Computed values

| Compound | Space group | Functional | Mass density [g/cc] | Cohesive energy of the solid [eV atom⁻¹] | D(EF) [per eV per atom] |
|---|---|---|---|---|---|
| Th2IrTe | P6_3/mmc, hexagonal | r2SCAN+rVV10 | 11.14 | 6.96 | 0.756 |